| compound | symmetry | theory | net magnetization [μB/atom] |
|---|---|---|---|
| Ce2PdCuSb4 | P-4m2 | r2SCAN+rVV10 | 0.00 |